Compound, Symmetry, Method, V/N [Å³/atom]
KBrCl2, P6_3/mmc, PET-MAD-S 1.6 (machine-learned potential), 40